Task: estimate the vdW-DF-cx result for K2InH5 (P4/mmm).
Answer: E$_f$ -0.1 eV atom⁻¹

Task: estimate the PBEsol result for VCr$_5$RhNi (Pmm2, No. 25).
Answer: net spin moment 0.1 Bohr magnetons per atom

Task: estimate the HSE06 result for LiMgAsO4 (I-4).
Answer: average volume per atom 13 Å³ per atom

Task: estimate the r²SCAN result for Cd$_3$MgS$_2$Te$_2$ (Pmm2, No. 25).
Answer: E$_f$ -0.8 eV atom⁻¹

Q: What does HSEsol give for Ti$_3$Co$_2$Cu (P4/mmm, No. 123) (under +1.5% shear between [001] and [100])?
A: The electronic density of states near the Fermi level (within about 0.2 eV) is 0.844 states/eV per atom, the E(ε) − E(0) is 0.496 meV atom⁻¹ and the tangential stress is 0.796 GPa.

Task: estimate the PET-MAD-S 1.6+D3(BJ) (machine-learned potential) result for potassium hexafluorogallate (K$_3$GaF$_6$) (I4/m, No. 87).
Answer: E$_f$ -3.1 eV atom⁻¹

Q: What does PET-OMat-S (machine-learned potential) give for LaPd$_2$ (Fd$\bar{3}$m, No. 227)?
A: The average volume per atom is 20 Å³ per atom.

Q: What does LAK give for Cu5AuSn2 (Amm2) (-2.25% biaxial strain in the (001) plane)?
A: The electronic density of states near the Fermi level (within about 0.2 eV) is 0.242 states/eV per atom.

Task: estimate the PBEsol result for Na$_3$Mn$_2$AsO$_6$ (C2/m, No. 12).
Answer: average volume per atom 11 Å³ per atom

Task: estimate the r²SCAN result for Li$_4$Zn$_3$ (P6/mmm, No. 191).
Answer: average volume per atom 16 Å³ per atom

Task: estimate the PET-OMat-S (machine-learned potential) result for LiCdSeH (R$\bar{3}$m, No. 166).
Answer: elastic stiffness constant C$_{44}$ 11.37 GPa, Poisson's ratio (Voigt–Reuss–Hill average) 0.347, v$_L$ (polycrystal) 2.944 km/s, polycrystalline shear wave velocity 1.424 km/s and elastic-constant Debye temperature T$_D$ 177.3 K

Q: What does MS-PBEl give for V$_4$N (Pm$\bar{3}$m, No. 221) (using the Mn$_4$N cell parameters)?
A: The electronic density of states near the Fermi level (within about 0.2 eV) is 1.048 states/eV per atom.

Q: What does HSE06 give for Sr$_2$TeSe$_2$ (I4/mmm, No. 139) (pressure: 1 GPa)?
A: The electron effective mass is 0.31 m0.

Task: estimate the PBEsol result for Sr$_2$SnS$_3$ (C2/c, No. 15).
Answer: average ε$_∞$ 7.476 and mean long-wavelength refractive index 2.734

Task: estimate the LMBJ result for SrAgTeCl (P4/nmm, No. 129).
Answer: reciprocal of the direction-averaged inverse hole effective mass 0.724 m0

Task: estimate the optB88-vdW result for Zr3Ir2RhIn3 (P-62m) (on the lattice of Zr3Ir2RhAl3).
Answer: calculated energy gap 0.0 eV